Crystal, Symmetry, System, Method, Remark, Conduction band minimum below the vacuum level [eV]
As1 F1 Mo1, "R3m, #160", "2D sheet, 3-layer", HSE03, doubtful, 5.33